Simulation summary

At the SG4 level, MoCuAl10 in P-1 shows a DOS near E_F (about ±0.4 eV) of 0.496 states/eV per atom.
At the r²SCAN+SOC level, Zn on the Ga site in Ti2MnIr2CuGa2 in No. 115 (1 in 8) shows a DOS near E_F (about ±0.4 eV) of 0.374 states/eV per atom.
According to r²SCAN-L, Rh15Ir2Pt19 in Cm (close pair) has a DOS near E_F (about ±0.4 eV) of 1.554 states/eV per atom.
According to r²SCAN+rVV10, Mo on the Ta site in intermetallic Hf2TaAu in No. 123 (1 in 8) has a DOS near E_F (about ±0.4 eV) of 0.882 states/eV per atom.
At the HSE06 level, neutral interstitial As in Ga6Al2N5As3 in No. 1 (32-atom cell) shows a DOS near E_F (about ±0.4 eV) of 0.065 states/eV per atom.
According to r2SCAN, intermetallic HfVCo4 in No. 216 has a DOS near E_F (about ±0.4 eV) of 1.011 states/eV per atom, a spin polarisation of the electronic states near the Fermi level of -22.94 % and a largest atomic spin magnetic moment of 1.658 μB.
At the r2SCAN level, Li on the Mg site in intermetallic CaMg2Y3 in No. 123 (1 in 8) shows a DOS near E_F (about ±0.4 eV) of 1.112 states/eV per atom.
According to HSE06, Nb on the Ti site in intermetallic TiRh3 in No. 221 (1 in 8) has a DOS near E_F (about ±0.4 eV) of 0.533 states/eV per atom.
At the PBEsol level, Au on the Ag site in intermetallic ScPd9Ag2 in No. 123 (1 in 8) shows a DOS near E_F (about ±0.4 eV) of 0.876 states/eV per atom.
According to SG4, the titanium gallium nitride Ti10Ga6N in No. 162 has a DOS near E_F (about ±0.4 eV) of 0.921 states/eV per atom.
At the HSE06 level, Sc on the Ge site in nickel germanide Ni2Ge in No. 194 (1 in 12) shows a DOS near E_F (about ±0.4 eV) of 0.385 states/eV per atom.
According to HSE12, a neutral La antisite on the Au site (4-fold site) in intermetallic La2Au3ZnGa4 in No. 115 (30-atom cell) has a DOS near E_F (about ±0.4 eV) of 0.328 states/eV per atom.
According to HSE06, the hafnium rhodium arsenide HfRhAs in No. 62 has a DOS near E_F (about ±0.4 eV) of 0.136 states/eV per atom.
According to GAM, a neutral Sn-on-Pd antisite (site 2 of 3) in Ca2Pd4Ga3Sn in P-4m2 (30-atom cell) has a DOS near E_F (about ±0.4 eV) of 0.460 states/eV per atom.
At the WC level, Pd3Au12In in P4/mmm shows a DOS near E_F (about ±0.4 eV) of 0.326 states/eV per atom.
According to HSE12+SOC, ZrAl8B18 in C2/c (middle pair) has a DOS near E_F (about ±0.4 eV) of 0.110 states/eV per atom.